Task: estimate the HSE06 on r2SCAN+rVV10 geometries result for a free-standing (100) film of 6 cation layers cut from antipolar orthorhombic (Pbca) HfO2 (indexed on a 10.0 × 5.2 × 5.0 Å cell, with 1 × (O replaced by 2 Cl) on each face per 26 Å² cell) (remark: this method missed its lab check; the k-mesh can miss a band edge).
Answer: ionisation energy (from the bulk band edge, mean of both faces) 9.82 eV